compound & symmetry & system & functional & remark & result \\
\hline
Zn4Cu5Ag & P4/mmm, No. 123 & - & SevenNet-0 (machine-learned potential) & - & min. optical phonon freq. at Γ (imag. as negative) 48.61 cm-1 \\
Rh2BaP2 & I4/mmm, No. 139 & neutral barium monovacancy (V(Ba)), supercell of 25 atoms & DFT (r2SCAN) & - & near-Fermi-level density of states (DOS, window half-width ≈ 0.4 eV) 0.596 states/eV per atom \\
GaAlP2 & P2/m & (001) surface, 19.4 Å film & hybrid DFT (HSE06) & - & ionization potential (IP) 5.12 eV \\
GaAu2Mg (10-10) surface & P63/mmc, No. 194 & t_film = 7.6 Å & hybrid DFT (HSE06) & doubtful & near-Fermi-level density of states (DOS, window half-width ≈ 0.2 eV) 0.304 states/eV per atom \\
Al3Y5C4 & P4/mbm, No. 127 & substitutional silicon impurity at the carbon site (Si(C)) (next to 1 Al), sublattice concentration 1/16 & r2SCAN-L & doubtful: it includes the strain energy of another functional's geometry & substitution energy 1.97 eV \\
BeO & Pm-3n, No. 223 & neutral beryllium monovacancy (V(Be)), supercell of 48 atoms & DFT (r2SCAN) & - & net magnetic moment of the simulation cell (spin only) 2 μB; maximum spin magnetic moment on a single atom 0.360 μB \\
ZnMgO2 & P-421m, No. 113 & neutral zinc monovacancy (V(Zn)) (site 1 of 2), supercell of 32 atoms & DFT (r2SCAN) & - & maximum spin magnetic moment on a single atom 0.459 μB \\
RuRh2Co & P4/mmm & (110) surface, 5.6 Å film & DFT (PBEsol) & - & work function Φ 5.00 eV \\
CrTaP & P-62m, No. 189 & - & rSCAN & - & near-Fermi-level density of states (DOS, window half-width ≈ 0.4 eV) 0.670 states/eV per atom; maximum spin magnetic moment on a single atom 0.000 μB \\
Sc4P3Te & P63/mmc & neutral P vacancy (site 1 of 2), 48-atom cell & DFT (r2SCAN) & - & near-Fermi-level density of states (DOS, window half-width ≈ 0.4 eV) 0.327 states/eV per atom \\
Bi2Mg2NaK & P4mm, No. 99 & - & PET-MAD-S 1.6+D3(BJ) (machine-learned potential) & - & average volume per atom 30.4 A^3/atom \\
WBaN3 & C2/m, No. 12 & - & DFT (PBEsol) & - & average volume per atom 16.6 A^3/atom \\